Simulation summary

| Crystal | System | Functional | Remark | Result |
|---|---|---|---|---|
| α-quartz SiO2(0001) surface with a geminal silanol density of 9.7 nm⁻² | ordered monolayer of the silanetriol C12H28O3Si (O-H* + R-Si(OH)3 → O-Si(OH)2R* + H2O, R = dodecyl) | optB88-vdW on rev-vdW-DF2 geometries | not checked against measurements; the silanes aren't cross-linked; a small difference, which magnifies errors; at one density or more, includes a rearrangement of the surface | differential reaction energy per molecule from 3.25 to 4.87 molecules/nm² (negative = favorable) -2.4 eV |
| amorphous Si3N4 with 4.3×10¹⁴ cm⁻² NH2 and 4.3×10¹⁴ cm⁻² NH | inhibitor layer of benzoic acid (bound by PhCOOH + NH2* → C7H5O2* + NH3), supercell area of 1.16 nm² | rev-vdW-DF2//r2SCAN+rVV10 | r2SCAN+rVV10 missed its lab check on layers' densities and losses; one patch of a glass that a learned potential made; the slab has a lower form | differential reaction energy per molecule between coverages of 0 and 0.9 nm⁻² -0.85 eV; differential reaction energy per molecule between coverages of 0.9 and 1.7 nm⁻² -0.72 eV; differential reaction energy per molecule between coverages of 1.7 and 2.6 nm⁻² -0.72 eV; differential reaction energy per molecule between coverages of 2.6 and 3.4 nm⁻² -0.75 eV; differential reaction energy per molecule between coverages of 3.4 and 4.3 nm⁻² -0.48 eV |
| clean Mo(110) | inhibitor layer of octylphosphonic acid (bound by OctPO3H2 → PC8H18O3* + ½ H2), supercell area of 1.54 nm² | RPBE//r2SCAN+rVV10 | r2SCAN+rVV10 missed its lab check on layers' densities and losses; its electronic state is in doubt | differential reaction energy per molecule between coverages of 5.9 and 6.5 nm⁻² 14.54 eV |
| a-Al2O3 (7.2 OH/nm²) | inhibitor layer of octylphosphonic acid (bound by OctPO3H2 → OctPO3H2*), supercell area of 1.11 nm² | HSE06-D3(BJ)//r2SCAN+rVV10 | r2SCAN+rVV10 missed its lab check on layers' densities and losses; one patch of a glass that a learned potential made; some protons have moved; the slab has a lower form | differential reaction energy per molecule between coverages of 0 and 0.9 nm⁻² -2.70 eV; differential reaction energy per molecule between coverages of 0.9 and 1.8 nm⁻² -2.67 eV; differential reaction energy per molecule between coverages of 1.8 and 2.7 nm⁻² -1.94 eV; differential reaction energy per molecule between coverages of 2.7 and 3.6 nm⁻² -2.44 eV; differential reaction energy per molecule between coverages of 3.6 and 4.5 nm⁻² -1.86 eV; differential reaction energy per molecule between coverages of 4.5 and 5.4 nm⁻² -0.35 eV |
| clean Ru(0001) | ordered monolayer of the alcohol C18H38O (R-OH → RO* + ½ H2, R = octadecyl) | r2SCAN+rVV10 on rev-vdW-DF2 geometries | not checked against measurements; a small difference, which magnifies errors | differential reaction energy per molecule from 3.97 to 4.54 molecules/nm² (negative = favorable) -2.4 eV; differential reaction energy per molecule from 4.54 to 5.29 molecules/nm² (negative = favorable) -1.0 eV |
| TiN(111), with a full layer of O in the places of the next N, and H on one O in three | inhibitor layer of butylphosphonic acid (bound by BuPO3H2 → BuPO3H2*), 1.62 nm² cell | r2SCAN+rVV10 | this method missed its lab check on layers' densities and losses | differential reaction energy per molecule between coverages of 0 and 0.6 nm⁻² -1.58 eV; differential reaction energy per molecule between coverages of 0.6 and 1.2 nm⁻² -1.97 eV; differential reaction energy per molecule between coverages of 1.2 and 1.8 nm⁻² -1.78 eV; differential reaction energy per molecule between coverages of 1.8 and 2.5 nm⁻² -2.01 eV; differential reaction energy per molecule between coverages of 2.5 and 3.1 nm⁻² -1.72 eV; differential reaction energy per molecule between coverages of 3.1 and 3.7 nm⁻² -1.95 eV |
| Si0.5Ge0.5(100)(2×1) at 1 ML H coverage (one H on each dimer atom) | inhibitor layer of aniline (bound by aniline → C6H6N* + H*, opening a bond of the surface), supercell area of 1.22 nm² | optB88-vdW//r2SCAN+rVV10 | r2SCAN+rVV10 missed its lab check on layers' densities and losses; this layer may not form | differential reaction energy per molecule between coverages of 0 and 0.8 nm⁻² -0.66 eV; differential reaction energy per molecule between coverages of 0.8 and 1.6 nm⁻² -0.93 eV; differential reaction energy per molecule between coverages of 1.6 and 2.4 nm⁻² -0.44 eV; differential reaction energy per molecule between coverages of 2.4 and 3.3 nm⁻² -0.54 eV |
| 4H-SiC(0001), with one OH on each top Si atom | ordered monolayer of the silanetriol C8H20O3Si (O-H* + R-Si(OH)3 → O-Si(OH)2R* + H2O, R = octyl) | BEEF-vdW on rev-vdW-DF2 geometries | not checked against measurements; on the hexagonally stacked one of this polytype's two terraces; the silanes aren't cross-linked; a small difference, which magnifies errors | differential reaction energy per molecule from 3.49 to 4.07 molecules/nm² (negative = favorable) 0.1 eV; differential reaction energy per molecule from 4.07 to 4.88 molecules/nm² (negative = favorable) 3.9 eV |
| clean Cu(111) | inhibitor layer of N,N-dimethylaniline (bound by PhNMe2 → C8H10N* + ½ H2), supercell area of 1.48 nm² | RPBE//r2SCAN+rVV10 | r2SCAN+rVV10 missed its lab check on layers' densities and losses; the full layer is unfavourable at 200 °C and 100 Pa; this layer may not form | differential reaction energy per molecule between coverages of 1.3 and 2 nm⁻² 1.57 eV; differential reaction energy per molecule between coverages of 2 and 2.7 nm⁻² 1.61 eV |
| a-HfO2 (6.7 OH/nm²) | inhibitor layer of trimethoxy(propyl)silane (bound by Si(nPr)(OMe)3 + H* → SiC5H13O2* + CH4O), supercell area of 1.19 nm² | r2SCAN+rVV10 | this method missed its lab check on layers' densities and losses; one patch of a glass that a learned potential made | differential reaction energy per molecule between coverages of 0 and 0.8 nm⁻² -0.99 eV; differential reaction energy per molecule between coverages of 0.8 and 1.7 nm⁻² -1.10 eV; differential reaction energy per molecule between coverages of 1.7 and 2.5 nm⁻² -0.51 eV; differential reaction energy per molecule between coverages of 2.5 and 3.3 nm⁻² 0.34 eV |
| anatase-type TiO2 with a clean exposed (101) plane | ordered monolayer of the amine C10H6F17N (R-NH2 → RNH2*, R = 1H,1H,2H,2H-perfluorodecyl) | r2SCAN+rVV10 on rev-vdW-DF2 geometries | not checked against measurements; a small difference, which magnifies errors | differential reaction energy per molecule from 2.07 to 2.58 molecules/nm² (negative = favorable) -2.2 eV; differential reaction energy per molecule from 2.58 to 3.45 molecules/nm² (negative = favorable) -1.7 eV |
| clean W(110) | inhibitor layer of 1-octanethiol (bound by OctSH → C8H17S* + ½ H2), supercell area of 1.48 nm² | rev-vdW-DF2//r2SCAN+rVV10 | r2SCAN+rVV10 missed its lab check on layers' densities and losses | differential reaction energy per molecule between coverages of 4 and 4.7 nm⁻² -1.90 eV; differential reaction energy per molecule between coverages of 4.7 and 5.4 nm⁻² -2.27 eV; differential reaction energy per molecule between coverages of 5.4 and 6.1 nm⁻² -3.14 eV; differential reaction energy per molecule between coverages of 6.1 and 6.7 nm⁻² 1.92 eV |
| bare monoclinic WO3(001) substrate | ordered monolayer of the thiol C12H23F3S (R-SH → RS* + H*, R = 12,12,12-trifluorododecyl, H* on a surface anion) | rev-vdW-DF2 | not checked against measurements; a small difference, which magnifies errors; at one density or more, protons moved, so the layer isn't quite the equation's product | differential reaction energy per molecule from 1.84 to 3.69 molecules/nm² (negative = favorable) -1.9 eV |
| hydroxylated monoclinic ZrO2 (-111) surface with a bridging OH density of 4.5 nm⁻² | inhibitor layer of 3-hexyne (bound by hexyne + H* → C6H11*), supercell area of 1.33 nm² | r2SCAN+rVV10 | this method missed its lab check on layers' densities and losses; sensitive to the site; this layer may not form | differential reaction energy per molecule between coverages of 0 and 0.8 nm⁻² -1.97 eV; differential reaction energy per molecule between coverages of 0.8 and 1.5 nm⁻² -2.05 eV; differential reaction energy per molecule between coverages of 1.5 and 2.3 nm⁻² -1.87 eV; differential reaction energy per molecule between coverages of 2.3 and 3 nm⁻² -1.89 eV; differential reaction energy per molecule between coverages of 3 and 3.8 nm⁻² -1.01 eV |
| clean Au(111) | ordered monolayer of the alkyne C20H38 (R-C≡CH → RCC* + ½ H2, R = octadecyl) | r2SCAN+rVV10 on rev-vdW-DF2 geometries | not checked against measurements; without the herringbone reconstruction; a small difference, which magnifies errors | differential reaction energy per molecule from 3.92 to 4.58 molecules/nm² (negative = favorable) -1.3 eV; differential reaction energy per molecule from 4.58 to 5.49 molecules/nm² (negative = favorable) -1.2 eV |
| a-Ta2O5 (4.7 OH/nm²) | inhibitor layer of butanethiol (bound by BuSH + OH* → C4H9S* + H2O), supercell area of 1.27 nm² | optB88-vdW//r2SCAN+rVV10 | r2SCAN+rVV10 missed its lab check on layers' densities and losses; one patch of a glass that a learned potential made; the slab has a lower form | differential reaction energy per molecule between coverages of 0 and 0.8 nm⁻² -0.34 eV; differential reaction energy per molecule between coverages of 0.8 and 1.6 nm⁻² -0.19 eV; differential reaction energy per molecule between coverages of 1.6 and 2.4 nm⁻² -0.02 eV |
| pristine Cu2O(111) | ordered monolayer of the sulfonic acid C6H6O3S (R-SO3H → RSO3* + H*, R = phenyl, H* on a surface anion) | BEEF-vdW on rev-vdW-DF2 geometries | not checked against measurements; a non-stoichiometric surface may be more stable; a small difference, which magnifies errors; at one density or more, not every molecule is bonded to the surface; at one density or more, protons moved, so the layer isn't quite the equation's product; at one density or more, includes a rearrangement of the surface | differential reaction energy per molecule from 3.23 to 4.84 molecules/nm² (negative = favorable) 0.2 eV |